Compound & System & Theory & Remark & Result \\
\hline
elementary step TaBr₅* + AlH₂* → TaBr₄* + AlH₂Br* on Al-terminated Al₃Ta(110) & - & harmonic transition-state theory on r2SCAN+rVV10//rev-vdW-DF2 & the same calculation in rev-vdW-DF2 missed its lab check on barriers; only an estimate, as no saddle converged & log10 of the site-normalized forward rate constant in s⁻¹ at unit coverages, 200 °C 11.8; log10 of the site-normalized forward rate constant in s⁻¹ at unit coverages, 300 °C 11.9; log10 of the site-normalized forward rate constant in s⁻¹ at unit coverages, 400 °C 12.0; log10(k_rev/s⁻¹) at 300 °C, per site at unit coverages -1.6 \\
reaction Ni(acac)2* → Ni(acac)* + acac* on Ni/Si-terminated NiSi(111) precovered with 1.3 acac per nm² & 1.54 nm² cell, acac: acetylacetonate & harmonic transition-state theory on r2SCAN+rVV10//rev-vdW-DF2 & the same calculation in rev-vdW-DF2 missed its lab check on clean surfaces' barriers; the saddle has no imaginary mode on a rigid slab; may be too fast, as any rise to the separated fragments isn't counted; DFT didn't follow the whole path & base-10 logarithm of the forward reaction rate constant in s⁻¹ at 200 °C 9.6; base-10 logarithm of the forward reaction rate constant in s⁻¹ at 300 °C 10.0; base-10 logarithm of the forward reaction rate constant in s⁻¹ at 400 °C 10.4; log10 of the unblocked reaction probability per gas-surface encounter at 300 °C (no blocking by the layer) 0.0 \\
bond scission of adsorbed RhI₂ that gives RhI* and I* on rhodium (111) & - & harmonic transition-state theory on rev-vdW-DF2 & this method missed its lab check on barriers; the saddle has no imaginary mode on a rigid slab & base-10 logarithm of the forward reaction rate constant in s⁻¹ at 200 °C 8.7; base-10 logarithm of the forward reaction rate constant in s⁻¹ at 300 °C 9.3; base-10 logarithm of the forward reaction rate constant in s⁻¹ at 400 °C 9.8; log10(k_rev/s⁻¹) at 300 °C, per site at unit coverages 11.6 \\
cleavage of fluorine from surface-bound MoF₄, with MoF₃ and F both staying adsorbed, on Mo₅Si₃(110) terminated by silicon & - & harmonic transition-state theory on r2SCAN+rVV10//rev-vdW-DF2 & the same calculation in rev-vdW-DF2 missed its lab check on barriers; the saddle is mainly another motion than the bond's breaking; further bonds break past the saddle & base-10 logarithm of the forward reaction rate constant in s⁻¹ at 200 °C 11.9; base-10 logarithm of the forward reaction rate constant in s⁻¹ at 300 °C 12.0; base-10 logarithm of the forward reaction rate constant in s⁻¹ at 400 °C 12.0; log10(k_rev/s⁻¹) at 300 °C, per site at unit coverages 4.0 \\
dissociation of adsorbed CH₃OH into adsorbed CH₂OH and an adsorbed H atom on Si-terminated PtSi(011) (axes b < a < c) & - & harmonic transition-state theory on r2SCAN+rVV10//rev-vdW-DF2 & the same calculation in rev-vdW-DF2 missed its lab check on barriers & base-10 logarithm of the forward reaction rate constant in s⁻¹ at 200 °C -1.7; base-10 logarithm of the forward reaction rate constant in s⁻¹ at 300 °C 0.9; base-10 logarithm of the forward reaction rate constant in s⁻¹ at 400 °C 2.7; log10(k_rev/s⁻¹) at 300 °C, per site at unit coverages -5.1; log10 of the reaction probability per incident gas molecule at 300 °C -7.0 \\
cleavage of hydrogen from surface-bound CH₃NHC, with CH₂NHC and H both staying adsorbed, on CoSi₂(111) terminated by silicon & - & harmonic transition-state theory on r2SCAN+rVV10//rev-vdW-DF2 & the same calculation in rev-vdW-DF2 missed its lab check on barriers & base-10 logarithm of the forward reaction rate constant in s⁻¹ at 200 °C -3.2; base-10 logarithm of the forward reaction rate constant in s⁻¹ at 300 °C -0.5; base-10 logarithm of the forward reaction rate constant in s⁻¹ at 400 °C 1.3; log10(k_rev/s⁻¹) at 300 °C, per site at unit coverages -0.8 \\
reaction BC* → B* + C* on Si-terminated tetragonal MoSi2(112) & - & harmonic transition-state theory on rev-vdW-DF2 & this method missed its lab check on barriers; the saddle has no imaginary mode on a rigid slab; the surface itself rearranges & base-10 logarithm of the forward reaction rate constant in s⁻¹ at 200 °C -6.1; base-10 logarithm of the forward reaction rate constant in s⁻¹ at 300 °C -2.8; base-10 logarithm of the forward reaction rate constant in s⁻¹ at 400 °C -0.4 \\
reaction Ru(C2H5)Cp(CO)2* → Ru(C2H4)Cp(CO)2* + H* on Ru(0001) & - & harmonic transition-state theory on r2SCAN+rVV10//rev-vdW-DF2 & the same calculation in rev-vdW-DF2 missed its lab check on barriers & base-10 logarithm of the forward reaction rate constant in s⁻¹ at 200 °C 6.9; base-10 logarithm of the forward reaction rate constant in s⁻¹ at 300 °C 8.0; base-10 logarithm of the forward reaction rate constant in s⁻¹ at 400 °C 8.7; log10(k_rev/s⁻¹) at 300 °C, per site at unit coverages -8.1; log10 of the reaction probability per incident gas molecule at 300 °C 0.0 \\
bond scission of adsorbed HCO that gives CO* and H* on iridium (111) & - & harmonic transition-state theory on r2SCAN+rVV10//rev-vdW-DF2 & the same calculation in rev-vdW-DF2 missed its lab check on barriers & base-10 logarithm of the forward reaction rate constant in s⁻¹ at 200 °C 7.7; base-10 logarithm of the forward reaction rate constant in s⁻¹ at 300 °C 8.8; base-10 logarithm of the forward reaction rate constant in s⁻¹ at 400 °C 9.5; log10(k_rev/s⁻¹) at 300 °C, per site at unit coverages -3.2 \\
MoCl₂(a) → MoCl(a) + Cl(a) on the Mo(110) surface with a preadsorbed iodine density of 6.2 atoms/nm² & lateral cell area: 1.12 nm² & harmonic transition-state theory on rev-vdW-DF2 & this method missed its lab check on clean surfaces' barriers & base-10 logarithm of the forward reaction rate constant in s⁻¹ at 200 °C 7.8; base-10 logarithm of the forward reaction rate constant in s⁻¹ at 300 °C 8.6; base-10 logarithm of the forward reaction rate constant in s⁻¹ at 400 °C 9.2; log10(k_rev/s⁻¹) at 300 °C, per site at unit coverages 4.1 \\
SiCl₃N(CH₃)₂* → N(CH₃)₂* + SiCl₃* on Si-terminated NbSi₂(10-12) & - & harmonic transition-state theory on r2SCAN+rVV10//rev-vdW-DF2 & the same calculation in rev-vdW-DF2 missed its lab check on barriers & base-10 logarithm of the forward reaction rate constant in s⁻¹ at 200 °C -1.6; base-10 logarithm of the forward reaction rate constant in s⁻¹ at 300 °C 0.8; base-10 logarithm of the forward reaction rate constant in s⁻¹ at 400 °C 2.5; log10(k_rev/s⁻¹) at 300 °C, per site at unit coverages -6.4; log10 of the reaction probability per incident gas molecule at 300 °C -11.0 \\
AlBr* + H* → HBr* + Al* on Al₃Ti(110) (Al termination) & - & harmonic transition-state theory on r2SCAN+rVV10//rev-vdW-DF2 & the same calculation in rev-vdW-DF2 missed its lab check on barriers; only an estimate, as no saddle converged & log10 of the site-normalized forward rate constant in s⁻¹ at unit coverages, 200 °C -7.6; log10 of the site-normalized forward rate constant in s⁻¹ at unit coverages, 300 °C -3.9; log10 of the site-normalized forward rate constant in s⁻¹ at unit coverages, 400 °C -1.3; log10(k_rev/s⁻¹) at 300 °C, per site at unit coverages 10.6 \\
the reaction Ni(iPr-dad)* → Ni* + iPr-dad* on Ni(111) & iPr-dad: 1,4-diisopropyl-1,4-diazabutadiene & harmonic transition-state theory on optB88-vdW//rev-vdW-DF2 & the same calculation in rev-vdW-DF2 missed its lab check on barriers & base-10 logarithm of the forward reaction rate constant in s⁻¹ at 200 °C 4.6; base-10 logarithm of the forward reaction rate constant in s⁻¹ at 300 °C 6.0; base-10 logarithm of the forward reaction rate constant in s⁻¹ at 400 °C 7.0; log10(k_rev/s⁻¹) at 300 °C, per site at unit coverages 10.1 \\
CH₃C(N)NC(a) → CH₃CN(a) + CN(a), CoAl(110), Al/Co termination & - & harmonic transition-state theory on optB88-vdW//rev-vdW-DF2 & the same calculation in rev-vdW-DF2 missed its lab check on barriers; the program warned about an electronic state & base-10 logarithm of the forward reaction rate constant in s⁻¹ at 200 °C 4.7; base-10 logarithm of the forward reaction rate constant in s⁻¹ at 300 °C 6.2; base-10 logarithm of the forward reaction rate constant in s⁻¹ at 400 °C 7.2 \\
the reaction SiH2Cl* → SiH2* + Cl* on W(110) & - & harmonic transition-state theory on r2SCAN+rVV10//rev-vdW-DF2 & the same calculation in rev-vdW-DF2 missed its lab check on barriers & base-10 logarithm of the forward reaction rate constant in s⁻¹ at 200 °C 8.6; base-10 logarithm of the forward reaction rate constant in s⁻¹ at 300 °C 9.4; base-10 logarithm of the forward reaction rate constant in s⁻¹ at 400 °C 9.9; log10(k_rev/s⁻¹) at 300 °C, per site at unit coverages 1.3 \\
reaction Sc(Me-amd)Cp2* → Sc(CH3NC(CH3)NCH2)Cp2* + H* on Al/Sc-terminated Al3Sc(111) & Me-amd: N,N'-dimethylacetamidinate & harmonic transition-state theory on rev-vdW-DF2 & this method missed its lab check on barriers & base-10 logarithm of the forward reaction rate constant in s⁻¹ at 200 °C 1.3; base-10 logarithm of the forward reaction rate constant in s⁻¹ at 300 °C 3.3; base-10 logarithm of the forward reaction rate constant in s⁻¹ at 400 °C 4.8; log10(k_rev/s⁻¹) at 300 °C, per site at unit coverages 2.2; log10 of the reaction probability per incident gas molecule at 300 °C -5.5 \\
the reaction CH3N(CH3)CH2C(CH3)(O)O* → CH3N(CH2)CH2C(CH3)(O)O* + H* on Cu(111) & - & harmonic transition-state theory on rev-vdW-DF2 & this method missed its lab check on barriers & base-10 logarithm of the forward reaction rate constant in s⁻¹ at 200 °C 5.7; base-10 logarithm of the forward reaction rate constant in s⁻¹ at 300 °C 7.1; base-10 logarithm of the forward reaction rate constant in s⁻¹ at 400 °C 8.1; log10(k_rev/s⁻¹) at 300 °C, per site at unit coverages 10.9 \\
the reaction cyclo[CH2CHCHCHCHCH]* → C6H6* + H* on Si-terminated C49-TiSi2(021) (axes a < c < b) & - & harmonic transition-state theory on RPBE//rev-vdW-DF2 & the surface itself rearranges & base-10 logarithm of the forward reaction rate constant in s⁻¹ at 200 °C 12.5; base-10 logarithm of the forward reaction rate constant in s⁻¹ at 300 °C 12.9; base-10 logarithm of the forward reaction rate constant in s⁻¹ at 400 °C 13.1 \\
the reaction AlH2(acac)* → AlH2* + acac* on Al-terminated RuAl(100) & acac: acetylacetonate & harmonic transition-state theory on RPBE//rev-vdW-DF2 & an earlier saddle may be higher & base-10 logarithm of the forward reaction rate constant in s⁻¹ at 200 °C 3.4; base-10 logarithm of the forward reaction rate constant in s⁻¹ at 300 °C 5.6; base-10 logarithm of the forward reaction rate constant in s⁻¹ at 400 °C 7.1; log10(k_rev/s⁻¹) at 300 °C, per site at unit coverages 11.1; log10 of the reaction probability per incident gas molecule at 300 °C -2.6 \\
SiF₂_ad → SiF_ad + F_ad on δ-Ni₂Si (100) (Ni-terminated, axes b < a < c) & - & harmonic transition-state theory on optB88-vdW//rev-vdW-DF2 & the same calculation in rev-vdW-DF2 missed its lab check on barriers & base-10 logarithm of the forward reaction rate constant in s⁻¹ at 200 °C 2.7; base-10 logarithm of the forward reaction rate constant in s⁻¹ at 300 °C 4.4; base-10 logarithm of the forward reaction rate constant in s⁻¹ at 400 °C 5.6; log10(k_rev/s⁻¹) at 300 °C, per site at unit coverages 8.9; log10 of the reaction probability per incident gas molecule at 300 °C 0.0 \\
reaction Ru(OH)* + H* → Ru* + H2O* on Ru/Si-terminated CsCl-type RuSi(110) & - & harmonic transition-state theory on RPBE//rev-vdW-DF2 & the saddle is only one stage's, and another may be higher; DFT didn't follow the whole path & log10 of the site-normalized forward rate constant in s⁻¹ at unit coverages, 200 °C 1.0; log10 of the site-normalized forward rate constant in s⁻¹ at unit coverages, 300 °C 2.9; log10 of the site-normalized forward rate constant in s⁻¹ at unit coverages, 400 °C 4.3; log10(k_rev/s⁻¹) at 300 °C, per site at unit coverages 8.1 \\
surface reaction CH₃NCH₂* → CH₃NCH* + H* on the Si-terminated MnP-type RhSi(011) surface (axes b < a < c) & - & harmonic transition-state theory on RPBE//rev-vdW-DF2 & - & base-10 logarithm of the forward reaction rate constant in s⁻¹ at 200 °C 5.7; base-10 logarithm of the forward reaction rate constant in s⁻¹ at 300 °C 6.8; base-10 logarithm of the forward reaction rate constant in s⁻¹ at 400 °C 7.6; log10(k_rev/s⁻¹) at 300 °C, per site at unit coverages 7.1; log10 of the reaction probability per incident gas molecule at 300 °C -4.0 \\
reaction NH2* + NH* → NH3* + N* on Mo/N-terminated β-Mo2N(001) & - & harmonic transition-state theory on rev-vdW-DF2 & this method missed its lab check on barriers & log10 of the site-normalized forward rate constant in s⁻¹ at unit coverages, 200 °C 3.3; log10 of the site-normalized forward rate constant in s⁻¹ at unit coverages, 300 °C 5.0; log10 of the site-normalized forward rate constant in s⁻¹ at unit coverages, 400 °C 6.2 \\
step SiH₄* + F* → SiH₃* + HF* on the Si-terminated (112) facet of the tetragonal phase of WSi₂ & - & harmonic transition-state theory on RPBE//rev-vdW-DF2 & - & log10 of the site-normalized forward rate constant in s⁻¹ at unit coverages, 200 °C -9.9; log10 of the site-normalized forward rate constant in s⁻¹ at unit coverages, 300 °C -6.2; log10 of the site-normalized forward rate constant in s⁻¹ at unit coverages, 400 °C -3.6; log10(k_rev/s⁻¹) at 300 °C, per site at unit coverages 1.3 \\
the reaction CH3C(CH3)NH* → CH3C(CH3)N* + H* on N-terminated ε-TaN(10-11) & - & harmonic transition-state theory on rev-vdW-DF2 & this method missed its lab check on barriers & base-10 logarithm of the forward reaction rate constant in s⁻¹ at 200 °C -0.9; base-10 logarithm of the forward reaction rate constant in s⁻¹ at 300 °C 1.6; base-10 logarithm of the forward reaction rate constant in s⁻¹ at 400 °C 3.4; log10(k_rev/s⁻¹) at 300 °C, per site at unit coverages -3.0; log10 of the reaction probability per incident gas molecule at 300 °C 0.0 \\
*SiClN(CH₃)₂ → *SiN(CH₃)₂ + *Cl on the Si/Ti-terminated Ti₅Si₃(0001) facet & - & harmonic transition-state theory on RPBE//rev-vdW-DF2 & the program warned about an electronic state; its magnetic state may differ from rev-vdW-DF2's & base-10 logarithm of the forward reaction rate constant in s⁻¹ at 200 °C 2.8; base-10 logarithm of the forward reaction rate constant in s⁻¹ at 300 °C 4.6; base-10 logarithm of the forward reaction rate constant in s⁻¹ at 400 °C 5.9; log10(k_rev/s⁻¹) at 300 °C, per site at unit coverages -2.5 \\
the reaction CH2N* → CH2* + N* on Al-terminated γ-TiAl(110) & - & harmonic transition-state theory on RPBE//rev-vdW-DF2 & - & base-10 logarithm of the forward reaction rate constant in s⁻¹ at 200 °C -0.8; base-10 logarithm of the forward reaction rate constant in s⁻¹ at 300 °C 1.6; base-10 logarithm of the forward reaction rate constant in s⁻¹ at 400 °C 3.3; log10(k_rev/s⁻¹) at 300 °C, per site at unit coverages -6.6 \\
*CH₃CH(C)CH₃ → *CH₃C(C)CH₃ + *H on the Al/Ni-terminated NiAl(110) facet & - & harmonic transition-state theory on rev-vdW-DF2 & this method missed its lab check on barriers & base-10 logarithm of the forward reaction rate constant in s⁻¹ at 200 °C 6.4; base-10 logarithm of the forward reaction rate constant in s⁻¹ at 300 °C 7.6; base-10 logarithm of the forward reaction rate constant in s⁻¹ at 400 °C 8.5; log10(k_rev/s⁻¹) at 300 °C, per site at unit coverages 6.1 \\
*AlH(CH₃)₂ + *RhCl(PF₃)₂ → *AlH(CH₃)₂Cl + *Rh(PF₃)₂ on the mixed Al/Rh-terminated RhAl(110) surface & - & harmonic transition-state theory on rev-vdW-DF2 & this method missed its lab check on barriers; a bond is so stretched that an adsorbate may be little more than its pieces; the barrier may be far too high, as the path may not begin at the reactant's lowest pose; only an estimate, as no saddle converged & log10 of the site-normalized forward rate constant in s⁻¹ at unit coverages, 200 °C -4.9; log10 of the site-normalized forward rate constant in s⁻¹ at unit coverages, 300 °C -2.1; log10 of the site-normalized forward rate constant in s⁻¹ at unit coverages, 400 °C -0.1; log10(k_rev/s⁻¹) at 300 °C, per site at unit coverages -8.7 \\
the reaction HCO* → CH* + O* on Si-terminated TaSi2(10-12) & - & harmonic transition-state theory on RPBE//rev-vdW-DF2 & - & base-10 logarithm of the forward reaction rate constant in s⁻¹ at 200 °C 10.7; base-10 logarithm of the forward reaction rate constant in s⁻¹ at 300 °C 11.1; base-10 logarithm of the forward reaction rate constant in s⁻¹ at 400 °C 11.5 \\
SiN_ads → N_ads + Si_ads on IrAl(110), Al/Ir-terminated & - & harmonic transition-state theory on RPBE//rev-vdW-DF2 & - & base-10 logarithm of the forward reaction rate constant in s⁻¹ at 200 °C 5.2; base-10 logarithm of the forward reaction rate constant in s⁻¹ at 300 °C 6.6; base-10 logarithm of the forward reaction rate constant in s⁻¹ at 400 °C 7.6; log10(k_rev/s⁻¹) at 300 °C, per site at unit coverages 8.8 \\
cleavage of hydrogen from surface-bound SiHCl₂, with SiCl₂ and H both staying adsorbed, on Mo₃Si(110) terminated by silicon & - & harmonic transition-state theory on RPBE//rev-vdW-DF2 & - & base-10 logarithm of the forward reaction rate constant in s⁻¹ at 200 °C 7.7; base-10 logarithm of the forward reaction rate constant in s⁻¹ at 300 °C 8.7; base-10 logarithm of the forward reaction rate constant in s⁻¹ at 400 °C 9.3; log10(k_rev/s⁻¹) at 300 °C, per site at unit coverages 11.8 \\